Calculated properties

Compound	Symmetry	Case	Theory	Remark	Result
ZrTaFe2	P4/mmm	on the lattice of ZrTaRu2	hybrid DFT (HSE06)	-	net spin moment 0.72 μ_B/atom
LuAl2GaN4	Pmm2	-	PET-MAD-S 1.6 (machine-learned potential)	-	compression modulus 180 GPa
FeGe2	I4/mcm	-0.8% uniaxial strain along [001]	PET-OMat-S (machine-learned potential)	-	energy relative to the unstrained structure 0.756 meV/atom; uniaxial stress (+ tensile, − compressive) -2.008 GPa
Ag3AuSc2	P4mm, No. 99	-	DFT (r2SCAN)	-	calculated bandgap energy 0.00 eV
CaCd2In	Fm-3m	-	PET-OMAD-S (machine-learned potential)	without LO-TO splitting	top zone-centre optical mode 180 cm^-1
CGe3Si3Ta	Pmm2, No. 25	-	DFT-LDA	-	DOS within ~0.2 eV of E_F 0.428 states/eV per atom
ZrTiSi2O8	C222	-	DFT-LDA	doubtful: it includes the strain energy of another functional's geometry	ΔE_f -3.25 eV/atom
Cu3Pd	R-3m, No. 166	-	DFT (PBEsol)	-	ΔE_f 0.00 eV/atom
B2 MnNi	Pm-3m, No. 221	+1.5% [001] uniaxial strain	hybrid DFT (HSE06)	-	DOS within ~0.2 eV of E_F 0.133 states/eV per atom; DOS spin polarization near E_F 100 %; maximum atom-resolved spin moment 4.076 μ_B; energy relative to the unstrained structure 0.708 meV/atom; uniaxial stress (+ tensile, − compressive) 1.716 GPa
Ag2EuZn2	I4/mmm, No. 139	at the lattice parameters of CaAg2Zn2	DFT (PBEsol)	-	DOS spin polarization near E_F 51.95 %; maximum atom-resolved spin moment 6.797 μ_B
CaCu5-type Pt5Sr	-	+1.2% biaxial strain parallel to (10-10)	DFT (PBEsol)	-	lowest optical phonon frequency at Γ (imaginary shown as negative) 59.35 cm^-1
AgSe3SrY	Cmcm, No. 63	at the lattice parameters of SrLaAgSe3	hybrid DFT (HSE06)	-	calculated bandgap energy 2.30 eV